Computed values

Task: estimate the hybrid DFT (HSE06) result for tetragonal ordered PuOI0.25Cl0.75 [I4mm] (remark: doubtful: it includes the strain energy of another functional's geometry).
Answer: mixing enthalpy with respect to P4/nmm PuOCl and P4/nmm PuOI 27.42 meV per atom